Simulation summary

With r2SCAN molecular dynamics, we obtain for the recoil ejection of Zn from the surface of bare zinc-blende ZnS(110) (Zn sitting 0.56 Å below the top atom, 3-fold coordinated to substrate S, one run after a 7.413 eV kick straight out along the normal, lateral cell area 1.22 nm², 0 K) a local magnetic moment in the atomic spheres of the Zn at 125.52 fs of 0.28 μB and a local magnetic moment in the atomic spheres of the Zn at 180.72 fs of 0.05 μB.